{"formula": "CI2Se4", "sg": "Pna21", "xc": "PET-OMat-S+D3(BJ) (machine-learned potential)", "remark": "doubtful: it relaxed to a cell whose proportions differ from the given one's by over 8%", "volume [Å³/atom]": 29.3}
{"formula": "Ca₄TiSiO₈", "sg": "Cmmm", "xc": "vdW-DF2", "remark": "doubtful", "hole mass (harmonic mean over directions) [m_e]": 1.370}
{"formula": "Hf₂Ti₂NbN₅", "sg": "R3̄m", "case": "(0001) biaxial strain, ε_∥ = +2.4%, ε_⊥ = 0", "xc": "r2SCAN+SOC", "density of states within about 0.2 eV of the Fermi level [states/eV per atom]": 0.371}
{"formula": "Mg₂PbZnTe₄", "sg": "Pm", "xc": "PBEsol", "volume [Å³/atom]": 32.8}
{"formula": "LiMnIrO₆", "sg": "P3̄1m", "xc": "PBEsol", "spin polarisation near the Fermi level [%]": 32.97, "largest spin moment on one atom [μB]": 1.835, "energy relative to the P312 order [meV/atom]": 52.53}
{"formula": "CoPt₆In", "sg": "P4/mmm", "xc": "PBEsol+DMFT", "remark": "not the ground state", "largest lasting moment of a d shell in the paramagnet [μB]": 1.654, "largest instantaneous moment of a d shell [μB]": 1.913, "mass enhancement of the quasiparticles": 2.401}
{"formula": "CrC", "sg": "Fm3̄m", "case": "ε_biax = -3% in the (001) plane", "xc": "MACE-MPA-0 (machine-learned potential)", "energy relative to the unstrained cell [meV/atom]": 33.23, "mean in-plane stress, positive in tension [GPa]": -24.74}
{"formula": "Fe₂Pd₉Bi", "sg": "I4/mmm", "case": "P = 7.5 GPa", "xc": "SevenNet-0 (machine-learned potential)", "remark": "not the ground state", "volume [Å³/atom]": 15.2}
{"formula": "CaGdIrPt", "sg": "Amm2", "xc": "HSE06", "largest spin moment on one atom [μB]": 6.908}
{"formula": "Sr3SnS", "sg": "Pm-3m", "xc": "PBEsol", "longitudinal speed of sound in a polycrystal [km/s]": 4.130, "transverse speed of sound in a polycrystal [km/s]": 2.480, "elastic Debye temperature [K]": 250.4}
{"formula": "MgPb₃Se₂Te₂", "sg": "Cmmm", "xc": "SCAN", "remark": "doubtful: it includes the strain energy of another functional's geometry", "energy of formation [eV/atom]": -0.59}
{"formula": "Ag₂Te₃", "sg": "Immm", "xc": "HSE06", "remark": "doubtful: it includes the strain energy of another functional's geometry", "energy of formation [eV/atom]": 0.01}